First-principles data

Task: estimate the r²SCAN result for an O atom (bonded to 2 In and 1 Ga; 2.97 Å from the defect) at an O vacancy holding one H (charge +1; as H on metal; the missing O was bonded to 2 In and 1 Ga; nearest metals In at 2.1 Å, In at 2.2 Å, Ga at 2.9 Å, Zn at 3.8 Å and Zn at 4.1 Å) in low-density a-InGaZnO4 (ρ = 5.53 g/cm³) (remark: not checked against measurements; a learned potential made the glass; without the cell's charged background, about 0.2 eV higher per unit of positive charge; with the core hole its sign may differ).
Answer: O 1s XPS binding energy shift (initial-state approximation) referenced to the mean of all O sites in the defect-free film 0.03 eV and defect-induced initial-state shift in the O 1s binding energy of the same atom 0.07 eV

Q: What does rev-vdW-DF2//r2SCAN+rVV10 give for the reaction [C4H9S]* + Ru(EtCp)(NC4H4) → EtCp* + [C4H9S]Ru(NC4H4) (Ru(EtCp)(NC4H4) = (ethylcyclopentadienyl)(pyrrolyl)ruthenium) at a full inhibitor layer of butanethiol (bound by BuSH → C4H9S* + ½ H2; 5.7 per nm²) on clean (0001) facet of Ru (1.57 nm² cell) (remark: not checked against measurements; a structure isn't fully relaxed; an inhibitor lifts off the surface, over an unknown barrier; from a constrained structure, not a true saddle; its electronic state is in doubt)?
A: The TS energy relative to separated reactants is 5.74 eV and the activation barrier from the adsorbed state is 6.19 eV.